According to HSE06's gap, shifted by Allen-Heine-Cardona theory (r2SCAN) and a learned potential's expansion (of a structure that only it relaxed), BeZnSi₂P₄ in I-4 has a band gap at 300 K, with r2SCAN's phonons of 1.85 eV.
According to HSE06's gap, shifted by Allen-Heine-Cardona theory (r2SCAN) and a learned potential's expansion (of a structure that only it relaxed), zincblende LiF has a band gap at 300 K, with r2SCAN's phonons of 8.70 eV.
According to HSE06's gap, shifted by Allen-Heine-Cardona theory (r2SCAN) and a learned potential's expansion (of a structure that only it relaxed), PbZrO4 in Cmmm has a band gap at 300 K, with r2SCAN's phonons of 2.10 eV.
According to HSE06's gap, shifted by Allen-Heine-Cardona theory (r2SCAN) and a learned potential's expansion (of a structure that only it relaxed), AlGeO₃ in P-31m has a band gap at 300 K, with r2SCAN's phonons of 4.46 eV.